Computed values

an O vacancy with 2 N in place of 2 O beside it near the interface of amorphous SiO2 on amorphous InGaZnO4 (0.3 Å into the amorphous SiO2 from interface 1) was studied in TASK (remark: one site in one model; a metastable level in HSE06; the same calculation in HSE06 missed its lab check), where its (-1/-2) charge transition level above the VBM of amorphous InGaZnO4 equals 1.69 eV.
Within r2SCAN, interstitial O near the interface of amorphous Al2O3 on amorphous InGaZnO4 (4.4 Å into the amorphous InGaZnO4 from interface 1, bonded to 2 O at charge +2, bonded to 2 Ga + 1 Zn at charge -2) (remark: one site in one model; a metastable level in HSE06; the glass itself may hold the carrier; includes a wider rearrangement of the stack; its depth differs with its charge; the same calculation in HSE06 missed its lab check) is found to have a (+2/+1) charge transition level above the VBM of amorphous InGaZnO4 of 0.13 eV.